Calculated properties

Q: What does PBEsol give for barium iron rhodium phosphide (BaFeRhP2) (I-4m2, no. 119) (remark: without LO-TO splitting)?
A: The highest optical phonon frequency at Γ is 405 1/cm.